Compound	Symmetry	System	Functional	Remark	Result
macedonite (lead titanium oxide)	-	substitutional Br impurity at the O site (Br_O), at the 1b Wyckoff position with 1 Ti nearest neighbours, average distance 1.76 Å	r²SCAN	-	number of unpaired spins in charge state +1 0.0; number of unpaired spins in charge state 0 1
monoclinic gallia	-	substitutional Cd impurity at the Ga site (Cd_Ga), octahedral Ga site, -1 charge state, free-carrier scattering neglected, defect concentration 1×10²⁰ cm⁻³, directionally averaged	r2SCAN + T-matrix and Boltzmann transport	this method missed its lab check on dopants that give free carriers; the defect's scattering is probably a little low; probably a little high, from the phonon mesh	relative lowering of the 300 K lattice thermal conductivity 19 %; increase in thermal resistivity at 300 K 12 m K/kW
amorphous In-Ga-Zn oxide (In:Ga:Zn = 3:1:2)	-	O atom (bonded to 2 In and 1 Ga; 2.70 Å from the defect) at an O vacancy holding two H (charge +2; as one H on metal and a hydroxyl; the missing O was bonded to 1 In and 2 Zn; nearest metals Zn at 1.9 Å, Zn at 2.0 Å, In at 2.1 Å, In at 3.3 Å and Ga at 3.4 Å)	HSE06 on r2SCAN geometries	such values missed their lab check; a learned potential made the glass	C_Q (e²qQ/h) of ¹⁷O 5.81 MHz
the reaction Ni(acac)2* → Ni(CH3C(O)CC(CH3)O)(acac)* + H* on Al/Ni-terminated NiAl(110) precovered with 4.9 C2H5 per nm²	-	1.64 nm² cell, acac: acetylacetonate	rev-vdW-DF2	this method missed its lab check on clean surfaces' barriers	activation energy from the adsorbed reactant 2.12 eV; energy of the activated complex relative to the reactant in the gas phase 1.37 eV
4H-carborundum	-	substitutional vanadium impurity at the Si site neighboring a substitutional S impurity at the C site, 4H polytype, charge +1, spin 1, on the quasi-cubic site of C and the quasi-cubic site of Si, about C3v symmetry, nucleus: S with 3 Si at 2.18 Å and 1 V at 2.31 Å, part of the defect, 2.31 Å from the atom with the most spin	HSE06	the isotropic part lacks core polarization	³³S HFC tensor principal component (smallest in magnitude) -10.3 MHz; sulfur-33 hyperfine interaction principal value of second-largest magnitude -10.3 MHz; ³³S HFC tensor principal component (largest in magnitude) -11.3 MHz
atomic H adsorbed on Al/Cu-terminated θ-CuAl2(101)	-	-	optB88-vdW//rev-vdW-DF2	the same calculation in rev-vdW-DF2 missed its lab check	ΔEf (vs. H2(g)) -0.23 eV
a 3-layer stack of α-In2Se3-type Ga2Se3 (fourfold side up) in AcBbA BaCcB CbAaC stacking	-	sites lettered from the bottom, anions in capitals	r2SCAN+rVV10	not checked against measurements; rough, as the gap is nearly or fully closed	areal binding energy per interlayer interface 16.70 meV Å⁻²; change in electrostatic potential from the bottom vacuum to the top vacuum 2688.0 mV; 2D electric polarization along the upward surface normal 23.80 pC/m
cubic trinickel silicide	No. 221	substitutional Rh impurity at the Ni site (Rh_Ni)	r²SCAN	not checked against measurements	solution energy of Rh relative to bulk Rh and bulk Ni 0.19 eV
perovskite BaZrO3 with 1 Sc for Zr and 1 Nb for Zr in 8 formula units	-	lowest arrangement found, stress-free, space group C2/m, pseudocubic axes a ≤ b ≤ c, single domain at 0 K and fixed strain	PBEsol	the same calculation in r2SCAN+rVV10 missed its lab check	avg. static dielectric constant κ 72.9; static relative permittivity along the a axis 58.2; total (electronic + ionic) dielectric constant along b 80.3; static dielectric tensor component εcc 80.3
a-InGaZnO (In:Ga:Zn = 1:2:1)	-	Ga atom (neighbours O at 1.97, 1.97, 2.00 and 2.16 Å; nearest metal Zn at 2.93 Å; 1.99 Å from the defect) with the most spin in its sphere at an O vacancy holding one H (charge 0; as H on metal; the missing O was bonded to 1 In, 1 Ga and 1 Zn; nearest metals Zn at 1.7 Å, Ga at 2.0 Å, In at 2.6 Å, Ga at 3.1 Å and Ga at 3.3 Å)	r²SCAN	a learned potential made the glass; it may ionize in a larger cell; this form is never the stable one in HSE06	s-projected atomic spin population (PAW sphere) 0.158 electrons; α minus β p-electron population in the atom's PAW sphere 0.099 electrons; d contribution to the atomic spin moment inside the PAW sphere 0.002 electrons
Bi3SbTe6	R-3m	P on Te's site, an ordered alloy, on the 6c site with 3 Bi neighbours at a mean 3.07 Å	r2SCAN+rVV10 with HSE06 band edges + a hydrogenic model with r2SCAN's band mass	spin-orbit coupling matters here, and is left out; this method missed its lab check	(-/0) level relative to the valence band maximum 0.00 eV; (-/0) level's depth below the conduction band minimum 0.70 eV
a-InGaZnO (In:Ga:Zn = 1:4:1)	-	O atom (neighbours Ga at 1.81 Å (which has 4 O), Ga at 1.92 Å (5 O), In at 2.15 Å (6 O)), non-defective cell, melt-quench realization 6, spectrum broadened by 1 eV, photon energies calibrated using the experimental ZnO peak	r2SCAN with a full core hole	not checked against measurements; a learned potential made the glass	X-ray absorption cross-section σ at O K-edge peak 1 of 3 1.26 Mb; X-ray absorption cross-section σ at the 2nd of 3 O K-edge peaks 0.62 Mb; peak absorption cross section σ_peak at the oxygen K edge (3rd peak out of 3) 0.54 Mb